Calculated properties

formula	system	theory	result
gaseous ZnCl(StBu)⁺	doublet, cation of: (tert-butanethiolato)chlorozinc	ωB97X-D3(BJ)	zero-point energy 3.391 eV
gaseous CuClBr	name: bromochlorocopper	ωB97X-D3(BJ)	zero-point energy 0.050 eV
gaseous Ti(NEtMe)4	name: tetrakis(ethylmethylamido)titanium	ωB97X-D3(BJ)	zero-point energy 12.071 eV
gaseous BCl2I⁺	doublet, cation of: dichloroiodoborane	ωB97X-D3(BJ)	zero-point energy 0.178 eV
gaseous GeH2Br2	name: dibromogermane	ωB97X-D3(BJ)	zero-point energy 0.497 eV; lowest harmonic wavenumber 101 cm-1; highest harmonic wavenumber 2238 cm-1
gaseous ZrCl4(OH2)⁻	doublet, anion of: aquatetrachlorozirconium	ωB97X-D3(BJ)	zero-point energy 0.806 eV; lowest harmonic wavenumber 34 cm-1; highest harmonic wavenumber 3794 cm-1
gaseous AsClBr2⁺	doublet, cation of: dibromochloroarsine	ωB97X-D3(BJ)	zero-point energy 0.096 eV
gaseous Fe(PF3)3⁺	quartet, cation of: tris(trifluorophosphine)iron	ωB97X-D3(BJ)	zero-point energy 0.869 eV
gaseous SnMe3(OSiH3)⁺	doublet, cation of: trimethyl(siloxo)tin	ωB97X-D3(BJ)	zero-point energy 3.702 eV
gaseous PtF6⁻	doublet, anion of: platinum hexafluoride	ωB97X-D3(BJ)	zero-point energy 0.374 eV; lowest harmonic wavenumber 201 cm-1; highest harmonic wavenumber 672 cm-1
gaseous Mo(N2)⁺	sextet, cation of: (dinitrogen)molybdenum	ωB97X-D3(BJ)	zero-point energy 0.192 eV
gaseous MoCl(OMe)⁺	quartet, cation of: chloro(methoxo)molybdenum	ωB97X-D3(BJ)	zero-point energy 1.179 eV; lowest harmonic wavenumber 42 cm-1; highest harmonic wavenumber 3200 cm-1